Simulation summary

Pd3Mn (P6_3/mmc, #194) | HSE06 | net magnetization: 1.2 Bohr magnetons per atom
SnMn3 (P6_3/mmc, #194), +3.6% shear strain between [0001] and [1-100] | PBEsol | net magnetization: 1.2 Bohr magnetons per atom
Re3Se2Te4 (P-6m2, #187) | PBEsol | net magnetization: 0.2 Bohr magnetons per atom
Ni3Pt2CoFe2 (Pmmm, #47), at 8 GPa | r2SCAN | net magnetization: 1.4 Bohr magnetons per atom
C10H12Br2CuN4O2 (P-1), at 2 GPa | r²SCAN+D3(BJ)-ATM | net magnetization: 0.0 Bohr magnetons per atom
Co21Mn2B6 (Fm-3m, #225), -1.5% biaxial strain in the (001) plane | PBEsol | net magnetization: 0.8 Bohr magnetons per atom
RuK2I6 (Fm-3m, #225) | HSE06 | net magnetization: 0.2 Bohr magnetons per atom
NiSeO3 (Pnma), -3% biaxial strain in the (001) plane | r2SCAN (remark: not the ground state) | net magnetization: 0.4 Bohr magnetons per atom
V2MgO4 (Cmcm, #63) | optPBE-vdW (remark: not the ground state) | net magnetization: 0.5 Bohr magnetons per atom
Ir6MnMo (P-6m2, #187) | vdW-DF-cx (remark: not the ground state) | net magnetization: 0.3 Bohr magnetons per atom
titanous chloride, 2D sheet, +2% uniaxial strain along a shortest lattice vector | PBEsol | net magnetization: 0.0 Bohr magnetons per atom
ErZrBi (P4/nmm) | LDA (VWN) | net magnetization: 0.8 Bohr magnetons per atom